DFT results

cubic perovskite CaMoO3 in Pm-3m by DFT (LDA) -> computed electronic band gap 0.00 eV
hexagonal Zr₄AlInN₂ in P6̄m2, No. 187, on the lattice of Ti4AlInN2 by DFT (r2SCAN) -> computed electronic band gap 0.00 eV
monoclinic InGaSTe in Pm, No. 6, +2.4% biaxial strain in the (001) plane, other dimensions held by HSE06@PBE -> computed electronic band gap 1.29 eV
cubic Li3Bi in Fm-3m by HSE06@PBE -> computed electronic band gap 0.82 eV [lab value: band gap = 0.7 eV (thermal gap)]